Pt3Ni4Ge3Si in P3m1; r²SCAN; a-axis length 3.894 Å; cell length c 11.92 Å; density 11.30 g/cm3; ⟨dNN⟩ 2.405 Å; shortest Ni nearest-neighbour distance 2.280 Å; longest center-to-vertex distance in the Ni coordination polyhedron 2.866 Å
ordered Hf0.25Zr0.75O2 in Amm2, +0.5% [100] uniaxial strain; PBEsol; a-axis length 3.597 Å; lattice parameter b 7.133 Å; cell length c 10.32 Å; density 7.272 g/cm3; ⟨dNN⟩ 2.071 Å; shortest Hf nearest-neighbour distance 2.060 Å
diamond-cubic Ge in Fd-3m; PBE; a-axis length 5.760 Å; density 5.048 g/cm3; ⟨dNN⟩ 2.494 Å; vs experiment: a = 5.658 Å (diamond, table headed low temperature), density = 5.32 g/cm³ (fcc, 293 K)
rock-salt LiH, (111) plane strained biaxially by -3%; PBEsol; a-axis length 3.898 Å; density 0.892 g/cm3; ⟨dNN⟩ 1.949 Å; shortest H nearest-neighbour distance 1.949 Å; longest center-to-vertex distance in the H coordination polyhedron 1.949 Å; ε⊥ (normal to the (111) plane) 0.289 %; vs experiment: unstrained LiH (Fm-3m): density = 0.78 g/cm³ (relative density); unstrained LiH (rock-salt, Fm-3m): a = 4.083 Å (298 K, natural lithium, x-ray diffraction)
Ru2CoNiSi8 in P2/m; PBE; a-axis length 6.603 Å; lattice parameter b 3.829 Å; cell length c 7.044 Å; density 5.341 g/cm3; ⟨dNN⟩ 2.337 Å; conventional unit cell angle β 108.1 deg
hcp Ni in P63/mmc, at 4.5 GPa; r²SCAN; a-axis length 2.434 Å; cell length c 4.040 Å; density 9.405 g/cm3; ⟨dNN⟩ 2.434 Å; mean Ni-site bond distance (CN = 12) 2.447 Å; vs experiment: Ni (Fm-3m) at ambient pressure: density = 8.9 g/cm³ (fibre); Ni (hexagonal, P63/mmc) at ambient pressure: a = 2.5, c = 4.09 Å (condensed from nickel vapour)
Ta2O5 in Pmmn, (100) plane strained biaxially by +2%; PBE; a-axis length 3.812 Å; lattice parameter b 13.39 Å; cell length c 3.983 Å; density 7.218 g/cm3; ⟨dNN⟩ 1.905 Å; shortest O nearest-neighbour distance 1.853 Å; vs experiment: unstrained Ta2O5 (rhombic): density = 8.2 g/cm³
Zn3SeTe2 in I-4m2, +1.2% [001] uniaxial strain; PBEsol; a-axis length 4.181 Å; cell length c 17.90 Å; density 5.628 g/cm3; ⟨dNN⟩ 2.549 Å; shortest Zn nearest-neighbour distance 2.487 Å; longest center-to-vertex distance in the Zn coordination polyhedron 2.611 Å
EuPt6Ga2Al4 in Immm; PBE+U; a-axis length 5.491 Å; lattice parameter b 8.454 Å; cell length c 9.474 Å
GePbCSn in P-4m2; PBE; a-axis length 4.024 Å; cell length c 11.96 Å; density 7.040 g/cm3; ⟨dNN⟩ 2.445 Å; shortest Sn nearest-neighbour distance 2.302 Å; longest center-to-vertex distance in the Sn coordination polyhedron 2.623 Å
ordered Sc0.75In0.25N in Fmmm; PBE; a-axis length 6.437 Å; lattice parameter b 9.176 Å; cell length c 12.92 Å; density 5.321 g/cm3; ⟨dNN⟩ 2.252 Å
TeSe in P4/mmm, -0.75% uniaxial strain along [110]; PBEsol; a-axis length 4.190 Å; cell length c 2.981 Å; density 6.555 g/cm3; ⟨dNN⟩ 2.942 Å; shortest Te nearest-neighbour distance 2.942 Å; longest center-to-vertex distance in the Te coordination polyhedron 2.984 Å
ordered Ga0.5Al0.5P0.75As0.25 in Amm2, -1.2% [010] uniaxial strain; PBE; a-axis length 3.938 Å; lattice parameter b 7.777 Å; cell length c 11.17 Å; density 3.507 g/cm3; ⟨dNN⟩ 2.386 Å; shortest Al nearest-neighbour distance 2.366 Å
ZnGeN2 in R3m, +2% uniaxial strain along [0001]; PBEsol; a-axis length 3.171 Å; cell length c 16.07 Å; density 5.909 g/cm3; ⟨dNN⟩ 1.878 Å; longest center-to-vertex distance in the N coordination polyhedron 2.120 Å; mean lateral strain ε_lat -0.382 %
ordered NbW0.5Mo0.5 in Pmm2, at 16 GPa; PBE; a-axis length 3.161 Å; lattice parameter b 4.474 Å; cell length c 8.973 Å; density 12.19 g/cm3; ⟨dNN⟩ 2.721 Å; shortest W nearest-neighbour distance 2.729 Å
TiVC2 in R-3m, (11-20) plane strained biaxially by -2%; PBE; a-axis length 2.959 Å; cell length c 14.43 Å; density 5.506 g/cm3; ⟨dNN⟩ 2.065 Å; shortest C nearest-neighbour distance 2.052 Å; longest center-to-vertex distance in the C coordination polyhedron 2.136 Å
ordered Ba1.5Sr0.5ZrO4 in Amm2; r²SCAN; a-axis length 5.911 Å; lattice parameter b 5.910 Å; cell length c 13.30 Å; density 5.790 g/cm3; ⟨dNN⟩ 2.235 Å
Mg5ZnO6 in P31m, at 20 GPa; PBEsol; a-axis length 5.808 Å; cell length c 4.065 Å; density 3.956 g/cm3; ⟨dNN⟩ 1.932 Å; shortest Zn nearest-neighbour distance 1.958 Å; longest center-to-vertex distance in the Zn coordination polyhedron 2.032 Å
PbCr2GeO6 in P4mm; rev-vdW-DF2; a-axis length 3.701 Å; cell length c 9.123 Å; density 6.377 g/cm3; ⟨dNN⟩ 1.912 Å
MnAlO3 in P-1, (001) plane strained biaxially by -2.4%; PBE; a-axis length 4.697 Å; lattice parameter b 4.828 Å; cell length c 5.229 Å; density 4.615 g/cm3; ⟨dNN⟩ 1.854 Å; shortest Mn nearest-neighbour distance 1.856 Å
ZrTa2 in I4/mmm, +3% [001] uniaxial strain; PBEsol; a-axis length 3.313 Å; cell length c 10.56 Å; density 12.98 g/cm3; ⟨dNN⟩ 2.850 Å; shortest Ta nearest-neighbour distance 2.766 Å; longest center-to-vertex distance in the Ta coordination polyhedron 3.376 Å
Au3CuIn4 in P2/m; PBEsol (remark: doubtful); a-axis length 5.445 Å; lattice parameter b 4.135 Å
Fe5Ni in C2/m; PBEsol; a-axis length 8.852 Å; lattice parameter b 2.839 Å; cell length c 5.575 Å; density 8.442 g/cm3; ⟨dNN⟩ 2.428 Å; conventional unit cell angle β 108.4 deg
LaSi2NbO8 in I-4m2, (001) plane strained biaxially by +1.5%; PBE; a-axis length 7.050 Å; cell length c 5.984 Å; density 4.645 g/cm3; ⟨dNN⟩ 1.761 Å; shortest La nearest-neighbour distance 2.388 Å; longest center-to-vertex distance in the La coordination polyhedron 2.459 Å